Compound, System, Functional, Remark, Result
AlN, "Mg_Al-Ca_Al, charge -1, spin 1/2, about Cs symmetry, nucleus: N with 2 Al at 1.86 Å, 1 Mg at 2.08 Å and 1 Ca at 2.19 Å, with the most spin", HSE06 hybrid DFT, -, net p spin on the atom (in its PAW sphere) 0.506 electrons
GaAs, "Auᵢ, charge +1, no free-carrier scattering, 1e20 defects/cm³", PBEsol (partly with r2SCAN force constants) + T-matrix and Boltzmann transport, "the same calculation in r2SCAN missed its lab check on dopants that give free carriers; the defect's scattering is probably a little low; rough, as an atom is too loosely held to be harmonic", "lattice thermal conductivity at 300 K (with only the defect's force-constant change, as if it had no mass) 18.0 W/(m K)"
clean Cu(100) single-crystal surface, "ordered monolayer of the carboxylic acid C13H23F3O2 (R-COOH → RCOO* + ½ H2, R = 12,12,12-trifluorododecyl)", BEEF-vdW on rev-vdW-DF2 geometries, this kind of calculation missed its lab check, "packing density with the lowest energy per molecule (out of 3.16, 3.94 and 4.51) 4.51 molecules/nm²"
Si, "Clᵢ-C_Si, net spin 0 μB at charge +1 and 1 μB at charge 0", DD-r2SCAN, -, mass-weighted displacement ΔQ between the charge states (+1/0) 1.61 amu^½ Å; largest displacement of an atom between the charge states (+1/0) 0.22 Å
"Si/WC(0001) (W-terminated, clean), single adatom", -, r2SCAN+rVV10, not checked against measurements, adsorption energy from the free atom (negative if bound) -5.150 eV
bare wurtzite ZnO(10-10) surface, "Si atom (in Cl3Si; bonded to 3 Cl, and to Zn of the surface) of the adsorbed product of the step SiCl3* → SiCl2* + Cl* (earlier: Si2Cl6 dissociates at its bond to SiCl3; SiCl3 = trichlorosilyl), coverage 0.75 per nm²", r2SCAN ΔSCF on r2SCAN+rVV10 geometries, "its lab check passed, but had no case like this; the product may have lower forms", "core-level Si 2p3/2 binding energy (from the vacuum level of the adsorbate-free surface, calibrated to one measured line) 107.07 eV"
"HfO₂:(Sc,Mo) in the polar Pca2₁ phase, on 12.5% and 6.25% of cation sites respectively", "stress-free, one quasi-random Hf26Sc4Mo2O64 cell, uniform polarization reversal through the tetragonal structure", DFT-LDA, the same calculation in r2SCAN+rVV10 missed its lab check; the tetragonal structure is distorted; real films switch at far lower fields, intrinsic coercive field from the path's steepest slope (forward) 15.9 MV/cm; intrinsic coercive field from the path's steepest slope (backward) 14.1 MV/cm
"InGaZnO₄ (amorphous, OH coverage 6.9 nm⁻²)", "reaction O-SiH(NMe2)2* + H2O → O-SiH(NMe2)(OH)* + HNMe2 (co-reactant's ligand exchange; following O-H* + SiH(NMe2)3 → O-SiH(NMe2)2* + HNMe2; the grafted Si is bonded to one O of the surface), 1.16 nm² cell", HSE06-D3(BJ)//r2SCAN+rVV10, one patch of a glass that a learned potential made, "computed gap of the thin slab with its surface states (before the step) 2.96 eV; highest occupied level of the slab (before the step, relative to vacuum) -6.37 eV; lowest unoccupied level of the slab (before the step, relative to vacuum) -3.40 eV; computed gap of the thin slab with its surface states (after the step, with any gaseous product gone) 2.91 eV; highest occupied level of the slab (after the step, with any gaseous product gone, relative to vacuum) -6.37 eV; lowest unoccupied level of the slab (after the step, with any gaseous product gone, relative to vacuum) -3.46 eV"